Pb5Cu2Se6 [C2/m] was studied in HSE06, where its formation energy equals -0.5 eV atom⁻¹.

Within r2SCAN, Ba7Hg2Zn4Hf4O21 [I-4m2] is found to have a formation energy of -2.7 eV atom⁻¹.